When a near-interfacial V_O center in the Al2O3 (amorphous)/β-Ga2O3(-201) stack (site with 4 Ga nearest neighbours, 6.0 Å into β-Ga2O3 from interface 1) is calculated with TASK (remark: one site in one model; shallow levels aren't counted), the stable charge with the Fermi level at the VBM of β-Ga2O3 is 2 e and the stable charge with the Fermi level at the CBM of β-Ga2O3 is 0.00 e.